According to r2SCAN, the (001) facet of SmNb2N4 [Pnma] has a work function Φ of 2.97 eV.

According to r2SCAN, the (01-18) facet of Ga2Hf5N3 [R-3m] has a work function Φ of 3.34 eV.

At the r2SCAN level, the (111) facet of Zr4AuIn3 [P4/mmm] shows a work function Φ of 3.81 eV.

According to r2SCAN+rVV10, the (001) facet of Ag3SiTe4 [I-42m] has a work function Φ of 5.36 eV.

According to rev-vdW-DF2, the (010) facet of AcTe3 [Cmcm] has a work function Φ of 5.38 eV.

According to r2SCAN, the (150) facet of Nd2Rh4In3 [Cmce] has a work function Φ of 3.68 eV.

At the r2SCAN level, the (11-22) facet of Ti6O2N [P-31m] shows a work function Φ of 3.39 eV.

At the r2SCAN+rVV10 level, the (103) facet of In4PbBi3 [I4/mcm] shows a work function Φ of 4.14 eV.

According to r2SCAN, the (100) facet of Zr4Cu2In5 [C2/m] has a work function Φ of 4.30 eV.

According to r2SCAN, the (20-1) surface of Ni8GeSi7 [P-1] (no spin) has a work function Φ of 5.00 eV.

At the r2SCAN level, the (110) surface of Pd5Te7 [C2/m] shows a work function Φ of 4.70 eV.

According to r2SCAN, the (101) facet of TaNi2Al5 [I4/mmm] (no spin) has a work function Φ of 4.49 eV.

At the r2SCAN level, the (311) facet of Hf2CuSi2 [C2/m] shows a work function Φ of 4.05 eV.

At the r2SCAN level, the (111) facet of L12 ScPd3 shows a work function Φ of 4.40 eV.

According to r2SCAN, the (100) facet of Pd4Cu3Ge [I4/mmm] has a work function Φ of 4.84 eV.

At the r2SCAN+rVV10 level, the (100) facet of La3Ni4Al7 [C2/m] (no spin) shows a work function Φ of 3.13 eV.

According to r2SCAN, the (010) facet of Ca3Cu2Zn3 [Cmcm] has a work function Φ of 2.57 eV.

According to r2SCAN+rVV10, the (311) surface of Mg7Tl5 [C2/m] has a work function Φ of 3.83 eV.

According to LDA, the (102) facet of BaTi2As2O [P4/mmm] has a work function Φ of 3.35 eV.

At the r2SCAN level, the (101) facet of Ca2Eu2In2N [I4_1/amd] shows a work function Φ of 2.41 eV.

At the PBEsol level, the (110) facet of HfZrC2 [P4/mmm] shows a work function Φ of 4.22 eV.

According to r2SCAN+rVV10, the (011) surface of ZrAsTe [Immm] has a work function Φ of 5.12 eV.

At the r2SCAN level, the (101) facet of Zr4BN [Imma] shows a work function Φ of 4.20 eV.

According to r2SCAN+rVV10, the (102) facet of Y3CuGe2 [Pnma] has a work function Φ of 3.12 eV.